DFT results

| Formula | System | Functional | Remark | Result |
|---|---|---|---|---|
| non-crystalline Si2N2O with functional groups at areal densities of 1.7 nm⁻² (NH2), 3.4 nm⁻² (OH) and 3.4 nm⁻² (NH) | etch step (*NH)2(*O)Si(OH) + HF(g) + H2O(g) → (*NH)2SiF(OH) + *OH + H2O(g) (HF breaking the Si-O back bond, with H2O as the proton's relay), at the Si that starts bonded to O at 1.62, O at 1.66, N at 1.70 and N at 1.73 Å, whose 1.66 Å bond breaks, 1.18 nm² cell | r2SCAN+rVV10 | one patch of a glass that a learned potential made; one site of one small amorphous model; the surface is metastable, as it has a lower form | E_HOMO − E_vac of the slab before reaction -5.58 eV; slab LUMO energy vs. vacuum before the reaction step -1.15 eV; change in surface-normal dipole per cell at the TS vs. the pre-reaction surface (outward positive) 0.09 e Å; transition-state Hirshfeld charge of the reacting silicon atom 0.51 e |
| antiferrodistortive O3SrTi | substitutional platinum on the titanium site (PtTi), charge -1, spin 1/2, about C1 symmetry, nucleus: O with 1 Ti at 1.81 Å, 1 Pt at 2.17 Å and 3 Sr at 2.53 to 2.91 Å, 2.17 Å from the atom with the most spin | DFT-HSE06 | some of the distortion may be the host's own | ¹⁷O principal hyperfine coupling constant (smallest in magnitude) -117 MHz; intermediate-magnitude principal value of the ¹⁷O hyperfine tensor -117 MHz; principal component of A(¹⁷O) with the largest absolute value -166 MHz; core-polarisation term of the isotropic ¹⁷O HFCC 12.6 MHz |
| O3 adsorbed on the β-Si3N4(0001) surface bearing 6.0 Cl and 6.0 NH groups per nm² | coverage 0.67 per nm², intact | HSE06-D3//r2SCAN+rVV10 | not checked against measurements; at best metastable, as a reacted form is lower in r2SCAN+rVV10 | ΔE_ads (negative means binding) -0.11 eV |
| corundum (Al2O3) | fluorine–zirconium defect pair (FO–ZrAl), charge -1, spin 1/2, about C1 symmetry, nucleus: O with 3 Al at 1.81 to 1.98 Å and 1 Zr at 2.15 Å, 2.15 Å from the atom with the most spin | DFT-HSE06 | - | ¹⁷O principal hyperfine coupling constant (smallest in magnitude) -0.07 MHz; intermediate-magnitude principal value of the ¹⁷O hyperfine tensor 0.59 MHz; principal component of A(¹⁷O) with the largest absolute value -17.3 MHz; core-polarisation term of the isotropic ¹⁷O HFCC 3.23 MHz |
| As dangling bond (backed by one Al, one Ga and one In) with added Cl near the interface of Al2O3 on As-terminated In0.5Ga0.5As(001) | 1.1 Å into the In0.5Ga0.5As from interface 1, the upper As-terminated (001) face of In0.5Ga0.5As against Al2O3 | DFT-r2SCAN | one site in one model; the site was built around H, so may be tight; a lower structure may be missing; the passivant doesn't stay bonded at the defect; the defect moves or rebonds away from this site; not checked against measurements | Cl binding energy at fixed charge state q = 0 (free-atom reference, positive = bound) 3.69 eV; binding energy relative to an isolated Cl atom (positive if bound) with the Fermi level at the valence band maximum of In0.5Ga0.5As 3.41 eV; binding energy relative to an isolated Cl atom with the Fermi level at midgap of In0.5Ga0.5As (positive = bound) 3.50 eV; Cl binding energy relative to the gas-phase atom (positive when bound, electron chemical potential at the In0.5Ga0.5As CBM) 3.60 eV |
| non-crystalline SiOₓ of composition x = 1.5 (Si44O66 cell) | reaction Si-O + H2 → Si-H + H-O of one molecule with one Si-O bond, at one 1.66 Å bond picked for a low transition state, with the attacked Si bonded to 3 O and 1 Si, and the leaving O to 2 Si at an angle of 121° to the bond | r2SCAN+rVV10 | not checked against measurements; the glass is a bond-switching model | initial-state energy (molecule next to the bond) referenced to the free gas and the bare glass -0.07 eV |
| near-interface Ge dangling bond with two Si and one Ge back-bonds at SiO2 on strain-relaxed Si0.5Ge0.5(001) | 0.5 Å into the Si0.5Ge0.5 from interface 2, total charge +1, reaction: Ge-H + H in a bond of the channel → bare Ge + H2 | DFT-HSE06 | one path at one site in one model; the reactants have a lower arrangement; this method missed its lab check | forward energy barrier 0.92 eV; E_FS − E_IS 0.10 eV |
| Si(100)-p(2×2) (clean, buckled dimers) | band of the antisymmetric Hf-Cl stretch of Cl bonded to Hf (mixed with the motion of the slab's own bonds; one mode per cell) at the reacting site after the step HfCl3* → HfCl2* + Cl* (earlier: HfCl4 dissociates at its bond to Cl), 1.2 nm² cell | r2SCAN+rVV10 | the product may have lower forms | average bond length for the stretching mode 2.298 angstrom; interatomic force constant along the bond axis, from the Cartesian Hessian 16.2 eV/Å² |
| amorphous 1:4:1 indium-gallium-zinc oxide | O atom (bonded to 1 In and 2 Ga; 3.83 Å from the defect) at interstitial H (charge -1; as H on metal; nearest metals Ga at 1.6 Å, Ga at 2.1 Å, In at 3.1 Å, Ga at 3.3 Å and Ga at 3.4 Å) | DFT-r2SCAN | not checked against measurements; a learned potential made the glass; usually not the lowest form at this charge; includes a lasting rearrangement of the glass; without the cell's charged background, about 0.2 eV higher per unit of positive charge; with the core hole its sign may differ | initial-state chemical shift of the O 1s binding energy from its mean in the defect-free film 0.18 eV; ΔE_B(O 1s, initial state) with respect to the same site in the defect-free cell 0.06 eV |
| H_i in a-In-Ga-Zn-O (In:Ga:Zn = 1:1:2) | 162-atom sample no. 4 | HISS + transition-state theory with r2SCAN prefactors | a learned potential made the glass; the activation energy is too high, to judge by measurements | log10 of the diffusion prefactor in cm²/s (charge +1, 100 to 400 °C) -2.0 |
| substitutional indium (In_Hf) near the interface in an amorphous HfO2-on-InGa3Zn2O8 stack, both layers amorphous | 1.4 Å into the amorphous HfO2 from interface 2, at a site bonded to 6 O, Fermi level at the VBM of amorphous InGa3Zn2O8, against tetragonal In and hcp Hf | DFT-HSE06 | one site in one model; not converged with the cell's size; a hybrid's energy for a metal is a doubtful reference; not checked against measurements | formation energy, charge state +1 6.43 eV |
| 4H-CSi | beryllium–scandium defect pair (BeSi–ScSi), 4H polytype, charge -2, spin 1/2, on the hexagonal site of Si and the quasi-cubic site of Si, about Cs symmetry, nucleus: Si with 4 C at 1.83 to 1.90 Å, 1.83 Å from the atom with the most spin, mean of 2 alike | r2SCAN on HSE06 geometries | the isotropic part lacks core polarization | ²⁹Si isotropic hyperfine coupling constant 29.3 MHz; A_dip(²⁹Si) (A∥ = A_iso + 2A_dip) 0.36 MHz |